Simulation summary

crystal	symmetry	system	functional	remark	isotropic hyperfine coupling constant of ¹⁷⁷Hf [MHz]	¹⁷⁷Hf anisotropic hyperfine parameter b (A∥ = a + 2b) [MHz]
monoclinic hafnium(IV) oxide	P2_1/c, no. 14	W atom occupying a Hf lattice site paired with a Si atom occupying a Hf lattice site, charge +1, spin 1/2, about C1 symmetry, nucleus: Hf with 7 O at 2.06 to 2.28 Å, 3.43 Å from the atom with the most spin	DD-PBE0 on HSE06 geometries	hardly checked against measurements for such a metal; the isotropic part lacks core polarization	25.6	0.68